| formula | symmetry | case | theory | remark | result |
|---|---|---|---|---|---|
| amorphous In-Zn oxide (In:Zn = 2:1) | - | In atom (neighbours O at 2.07, 2.13, 2.21 and 2.22 Å; nearest metal Zn at 3.24 Å; 2.04 Å from the defect) with the most spin in its sphere at an O vacancy (charge +1; the missing O was bonded to 4 In; nearest metals In at 2.0 Å, In at 2.3 Å, In at 2.4 Å, In at 2.8 Å and Zn at 3.7 Å) | LAK on r2SCAN geometries | not checked against measurements; a learned potential made the glass; the structure isn't a minimum in HSE06; it may ionize in a larger cell; the isotropic part lacks core polarization; this form is never the stable one in HSE06 | ¹¹⁵In Fermi contact hyperfine coupling 4060 MHz; smallest-magnitude principal value of the ¹¹⁵In hyperfine tensor 3958 MHz; ¹¹⁵In hyperfine coupling tensor principal component (intermediate in magnitude) 3960 MHz; ¹¹⁵In hyperfine interaction along the principal axis of strongest coupling 4261 MHz |
| Ti at the Σ7 (321)[-111] symmetric tilt grain boundary in fcc Cu | - | substituting for Cu 1.8 Å from the boundary plane, one solute atom per 0.96 nm² | DFT (r2SCAN) | this method missed its lab check | energy of the segregated solute minus that of the solute on a substitutional site in bulk Cu -0.40 eV |
| amorphous HfO2 film surface with an areal OH density of 6.7/nm² | - | reaction Hf(NMe2)4 → HfC8H24N4(H)* (in which the surface's O-H bond parts, with what it took from the surface in brackets; Hf(NMe2)4 = tetrakis(dimethylamido)hafnium) at a full inhibitor layer of (diethylamino)trimethylsilane (bound by SiMe3(NEt2) + H* → SiC3H9* + C4H11N; 2.5 per nm²), less one molecule per cell,, supercell area 1.19 nm², p_gas = 10 Pa | transition-state theory on rev-vdW-DF2//r2SCAN+rVV10 | not checked against measurements; one patch of a glass that a learned potential made; with estimated vibrations | log10 of the rate constant from the adsorbed state in s⁻¹ at 250 °C 6.2 |
| Al2La | Fd-3m, cubic | complex of one Al atom on an La site and one La vacancy | RPBE | the same calculation in r2SCAN missed its lab check on diffusion in compounds | migration energy 1.33 eV; diffusion activation energy Q, E_f + E_m, stoichiometric composition at 300 °C 4.15 eV |
| saddle point for B migration into the Ru(0001) surface | - | B at 1.7 at./nm², between its strongest binding sites 0 to 2.15 Å and 2.15 to 4.3 Å under the surface | rev-vdW-DF2 | - | frequency ν of the softer of the two B vibrations perpendicular to the diffusion path, host held fixed 876 1/cm; upper transverse-mode frequency of boron in the rigid-lattice approximation 879 1/cm |
| InGaZnO4 in a low-density amorphous state at 5.53 g/cm³ | - | O atom (neighbours Zn at 1.98 Å (which has 4 O), In at 2.06 Å (5 O), In at 2.07 Å (5 O), In at 2.48 Å (6 O); 2.63 Å from the defect) at an O vacancy holding one H (charge +1; as H on metal; the missing O was bonded to 3 In and 1 Ga; nearest metals Ga at 1.9 Å, In at 2.2 Å, In at 2.4 Å, In at 2.6 Å and Zn at 3.3 Å) | DFT (r2SCAN) | not checked against measurements; a learned potential made the glass; includes a lasting rearrangement of the glass; without the cell's charged background, about 0.2 eV higher per unit of positive charge; with the core hole its sign may differ | O 1s BE shift (initial state only) vs. mean O BE of the defect-free film 0.15 eV; initial-state ΔBE(O 1s) vs. the same atom without the defect 0.18 eV |
| α-Ga2O3 | R-3c | interstitial Ta | hybrid DFT (HSE06) | - | Ta–O nearest-neighbour bond length for charge +5 1.86 angstrom; Ta–O nearest-neighbour bond length for charge +3 1.90 angstrom |
| gas-phase ion-pair formation e⁻ + GaMe2(NMe3) → GaMe2⁻ + NMe3⁺ + e⁻ | - | - | B2GP-PLYP-D3(BJ)//ωB97X-D3(BJ) | not checked against measurements | thermochemical threshold E_th(0 K) 7.57 eV |
| amorphous In-Ga-Zn-O (In:Ga:Zn = 5:1:6) | - | O atom (bonded to 3 In and 1 Zn; to 4 In and 1 Zn without the defect; 3.42 Å from the defect) at an O vacancy (charge +2; the missing O was bonded to 4 In; nearest metals In at 1.8 Å, In at 2.2 Å, In at 2.2 Å, In at 2.8 Å and In at 3.6 Å) | LAK on r2SCAN geometries | such values missed their lab check; a learned potential made the glass; includes a lasting rearrangement of the glass | ¹⁷O C_Q 1.56 MHz |
| pristine W(110) | - | bis(tert-butylimido)bis(dimethylamido)molybdenum adsorbed on a full inhibitor layer of aniline (bound by aniline → C6H6N* + ½ H2; 2.0 per nm²), 1.48 nm² surface unit cell | transition-state theory on rev-vdW-DF2//r2SCAN+rVV10 | not checked against measurements; with estimated vibrations | k_B T² d ln k_des/dT for molecular desorption at 250 °C 0.84 eV; log10 of the first-order rate constant for molecular desorption in s⁻¹ at 150 °C 9.6; log10 of the first-order rate constant for molecular desorption in s⁻¹ at 250 °C 11.6; log10 of the first-order rate constant for molecular desorption in s⁻¹ at 350 °C 12.9 |
| aqueous cleavage of the Si-As bond of SiH2(OH)-AsH2 (a cluster model of arsenic-doped silicon) by water | - | model with 3 extra explicit waters, reacting directly in pure water without forming an adduct | DLPNO-CCSD(T)/CBS//B3LYP-D4 plus ωB97M-V/SMD solvation | this method missed its lab check; in ωB97M-V/SMD it lies below a neighboring minimum, so is no barrier from that side | relative free energy of the second transition structure (H transfer) at 25 °C, with the sum of the isolated reactants set to zero 54.6 kJ/mol |
| YAl3N4 | Cm | Mn on Y's site, an ordered alloy | hybrid DFT (HSE06) | less sure for a partly filled d or f shell; the host's gap may be too narrow; this method missed its lab check | transition level ε(2+/+) measured from the VBM 0.63 eV; transition level ε(2+/+) measured down from the CBM 3.11 eV; transition level ε(+/0) measured from the VBM 1.29 eV; transition level ε(+/0) measured down from the CBM 2.45 eV; transition level ε(0/-) measured from the VBM 2.10 eV; transition level ε(0/-) measured down from the CBM 1.64 eV |
| amorphous In-Ga oxide (In:Ga = 1:2) | - | O atom (neighbours Ga at 1.83 Å (which has 4 O), In at 2.05 Å (5 O), In at 2.14 Å (6 O); 2.39 Å from the defect) at an O vacancy holding two H (charge 0; as two H on metals; the missing O was bonded to 4 Ga; nearest metals Ga at 1.6 Å, Ga at 2.1 Å, Ga at 2.3 Å, Ga at 2.3 Å and Ga at 3.2 Å) | DFT (r2SCAN) | not checked against measurements; a learned potential made the glass; with the core hole its sign may differ | O 1s BE shift (initial state only) vs. mean O BE of the defect-free film -0.13 eV; initial-state ΔBE(O 1s) vs. the same atom without the defect -0.74 eV |
| Mo(110) slab with a p(2×1) array of O adatoms in threefold-coordinated hollows (½ monolayer) | - | Cl atom (in ClH2Si; bonded to Si) of reacted SiH2Cl2 (split into ClH2Si (on O) and Cl (on Mo)), coverage = 0.89/nm2 | r2SCAN ΔSCF on r2SCAN+rVV10 geometries | not checked against measurements; other products may be lower | Cl 2p3/2 XPS chemical shift referenced to Cl bonded to Si in the free SiH2Cl2 molecule after addition of the adsorbate-free surface's work function -1.32 eV; Cl 2p3/2 XPS shift due to initial-state effects, relative to Si-bound Cl in SiH2Cl2 vapor, after adding the work function of the surface without adsorbate 0.66 eV; Cl 2p3/2 final-state shift (screening part only) vs. Si-bonded Cl in SiH2Cl2(g), after adding the adsorbate-free surface work function -1.98 eV |
| amorphous In-Ga-O with In:Ga = 3:1 | - | Ga atom (bonded to 5 O; 3.90 Å from the defect) at an O vacancy holding one H (charge -1; as H on metal; the missing O was bonded to 1 In and 2 Ga; nearest metals Ga at 1.7 Å, Ga at 1.9 Å, In at 2.0 Å, In at 3.2 Å and Ga at 3.2 Å) | DFT (r2SCAN) | such values missed their lab check; a learned potential made the glass; it may ionize in a larger cell; metals trap two of the electrons, and in HSE06 such forms are almost never as stable as charge +1 | C_Q (e²qQ/h) of ⁷¹Ga 9.0 MHz; EFG asymmetry parameter η 0.48 |
| gas-phase ion-pair formation e⁻ + AlMe3(C2H4) → AlMe3⁻ + C2H4⁺ + e⁻ | - | - | r2SCAN-D4//ωB97X-D3(BJ) | not checked against measurements | thermochemical threshold E_th(0 K) 10.44 eV |
| single gas-phase pair of neutral Si and Hg atoms | - | classical trajectories on the repulsive branch of the lowest potential curve found, at the stated c.m. energy | scalar-relativistic LDA | not checked against measurements | MTCS at 100 eV 4.07 Å²; MTCS at 300 eV 2.55 Å²; MTCS at 1000 eV 1.34 Å²; MTCS at 3000 eV 0.677 Å² |
| clean Si(100)-p(2×2) surface with asymmetric dimers | - | C atom (bonded to 2 H, O and C; C-O 1.50 Å, C-C 1.50 Å) of intact adsorbed Si(OEt)4, coverage = 0.85/nm2 | PBEsol ΔSCF on r2SCAN+rVV10 geometries | its lab check passed, but had no case like this; at best metastable, as a reacted form is lower; less sure, as electrons probably drifted into a level that the hole pulls down | C 1s core ionization energy (relative to the vacuum level of the surface with no adsorbate, calibrated using one experimental peak) 291.83 eV |
| erbium-doped tetragonal HfO2 (space group P42/nmc) with Er on 6.25% of its cation sites and compensating vacancies on 1.56% of its O sites | - | in-plane lattice fixed to the polar phase's (111) plane at +2% biaxial strain, most stable orientation of this phase, one Hf30Er2O63 special quasirandom structure | DFT (PBEsol) | not checked against measurements; the tetragonal cell is distorted, and is tetragonal only on average | average high-frequency dielectric constant ε_∞ 5.05 |
| hydrolysis of the Ge–H bond in the germanium cluster model Ge(GeH3)(OH)2–H in aqueous solution | - | associative reaction in pure water with 3 more waters included explicitly | B3LYP-D4/C-PCM | this method missed its lab check; ωB97M-V's barriers for Ge and SiGe are far above those from measured etch rates | rise in G at 25 °C evaluated between the same two points as the ωB97M-V barrier 146.0 kJ/mol |
| CCHCHCHCHO on Ni(111) | - | - | rev-vdW-DF2 | - | d_min(C–Ni), adsorbate C to surface Ni 1.84 angstrom; d_min(O–Ni), adsorbate O to surface Ni 2.00 angstrom; largest C-C bond length inside the adsorbate 1.47 angstrom; d(C–O) in the adsorbate 1.34 angstrom |
| gaseous trimethylphosphine (PMe3) | - | C atom (bonded to 3 H and P; one of 3 alike), isolated molecule | HSE06 ΔSCF on r2SCAN+rVV10 geometries | - | C 1s binding energy (referenced to the vacuum level, calibrated to one measured line) 290.30 eV; C 1s XPS peak shift in binding energy, referenced to C with 4 bonded H neighbours in CH4 vapour -0.54 eV |
| molybdenum disilicide | I4/mmm, tetragonal | freestanding (101) thin film (t = 2.96 nm), 30-atomic-layer slab, both surfaces Si-terminated, unrelaxed spacing of 0.99 Å to the subsurface Mo layer, T = 300 K, transport along [1-1-1] | PBEsol + non-self-consistent spin-orbit coupling on rescaled r2SCAN geometries | not checked against measurements | G_ball/W 8.71 G₀/nm; ballistic conductance per unit cross-sectional area 0.228 ×10¹⁵ S/m²; ballistic conductance per area normalized to the bulk value 1.47; relative conductivity σ/σ_bulk (constant-τ approximation, same τ for both) 0.808 |
| the gas-phase dissociation SiCl2(NHtBu) → SiCl(NHtBu) + Cl | - | - | r2SCAN-D4//ωB97X-D3(BJ) | not checked against measurements | 0 K bond dissociation energy 2.97 eV |
| 4H-SiC | P63mc | C on Si's site next to a vacancy of Si, 4H polytype, charge -3, spin 1/2, on the hexagonal site of Si and the quasi-cubic site of Si, about Cs symmetry, nucleus: C with 4 Si at 1.87 to 1.91 Å, 2.91 Å from the atom with the most spin, mean of 2 alike | PBEsol on HSE06 geometries | - | ¹³C Fermi contact term a 21.1 MHz; axial component b of the carbon-13 hyperfine tensor (A∥ = a + 2b) 3.48 MHz; integrated spin magnetization in the atom's Voronoi volume 0.034 electrons |
| the gas-phase dissociative ionization e⁻ + GeCl2(NEtMe) → GeCl2 + NEtMe⁺ (rearranged) + 2 e⁻ | - | - | r2SCAN-D4//ωB97X-D3(BJ) | not checked against measurements | thermochemical threshold E_th(0 K) 6.60 eV |
| amorphous WO3 with 4.1 OH per nm² (a model of tungsten's native oxide) | - | reaction O-H* + Ru(tmm)(CO)3 → O-Ru(CO)3(tmm·H)* (Ru(tmm)(CO)3 = tricarbonyl(trimethylenemethane)ruthenium) at a full inhibitor layer of butylphosphonic acid (bound by BuPO3H2 + OH* → PC4H10O3* + H2O; 1.4 per nm²), less one molecule per cell,, 1.46 nm² cell, gas at 10 Pa | transition-state theory on r2SCAN+rVV10 | not checked against measurements; from a constrained structure, not a true saddle; one patch of a glass that a learned potential made; with estimated vibrations | Arrhenius activation energy at 250 °C, relative to the adsorbed state 0.51 eV; log10 of the pre-exponential factor for the reaction from the adsorbed state in s⁻¹ at 250 °C 13.0; log10 of the rate constant from the adsorbed state in s⁻¹ at 250 °C 8.1; log10 k_r (reverse reaction, k_r in s⁻¹) at 250 °C 2.1; log10 of the site-normalized forward reaction rate in s⁻¹ at 250 °C, treating the reaction as irreversible 0.8 |
| first intermediate in the aqueous cleavage of the B-O bond of B(OH)2-OSi(OH)3 (a cluster model of borosilicate glass) by H3PO4 | - | 2 further explicit waters, etchant at 1 mol/L, associative path; at this point: adduct | B3LYP-D4/C-PCM | - | d(B–O) for the bond to the leaving group 1.459 angstrom |
| amorphous In-Ga-Zn-O (In:Ga:Zn = 1:1:2) | - | Ga atom (bonded to 4 O; 3.76 Å from the defect) at an O vacancy (charge 0; the missing O was bonded to 2 In and 2 Zn; nearest metals Zn at 1.7 Å, In at 1.7 Å, In at 2.3 Å, Zn at 3.0 Å and Ga at 3.5 Å) | DFT (r2SCAN) | such values missed their lab check; a learned potential made the glass; the structure isn't a minimum in HSE06 | C_Q (e²qQ/h) of ⁷¹Ga -11.5 MHz; EFG asymmetry parameter η 0.26 |
| the gas-phase reaction Sc(NCO)3 → Sc(NCO)2 + NCO | - | - | PBE0-D3(BJ) | not checked against measurements | bond dissociation enthalpy, ΔH_298 502.3 kJ/mol; ΔS of reaction at T = 298 K and p = 1 bar 170 J/(mol K) |
| B absorbed interstitially just under the Al-terminated RuAl(100) surface | - | most stable subsurface site within 2.15 Å of the surface, 1.4 B per nm² | r2SCAN+rVV10 on rescaled rev-vdW-DF2 geometries | the same calculation in rev-vdW-DF2 missed its lab check on pure metals; metastable, as a structure with a displaced host atom lies lower | reaction energy ΔE for BH3(g) → absorbed B + 3/2 H2(g) (ΔE < 0 exothermic) 0.55 eV; E_rel with respect to B_ads -0.20 eV |
| an O vacancy in amorphous In-Ga-Zn oxide (In:Ga:Zn = 1:1:4) | - | 156-atom sample no. 3, Fermi level at the conduction band minimum, against ½O2 | hybrid DFT (HSE06) | a learned potential made the glass; not checked against measurements | E_f at the most stable site (q = +2) 2.40 eV; E_f at the most stable site (q = 0) 2.38 eV |